Computed values

| Crystal | Theory | Result |
|---|---|---|
| AlIn3Sb4 structure under an imposed strain of +1% | VASP (HSE06, coarse mesh) | spontaneous radiative recombination coefficient B 1.04 10⁻¹⁰ cm³/s; base-10 logarithm of the direct hole Auger coefficient -29.31 cm⁶/s; energy of the lowest X or L valley above the Γ valley 0.404 eV |
| GaSb structure under an imposed strain of +0.1% | golden rule on k·p from HSE with spin-orbit coupling, exact exchange interpolated by composition | spontaneous radiative recombination coefficient B 1.78 10⁻¹⁰ cm³/s |
| structure with chemical formula InSb | VASP (HSE06, coarse mesh) | spontaneous radiative recombination coefficient B 0.361 10⁻¹⁰ cm³/s; base-10 logarithm of the direct hole Auger coefficient -26.22 cm⁶/s; energy of the lowest X or L valley above the Γ valley 0.697 eV |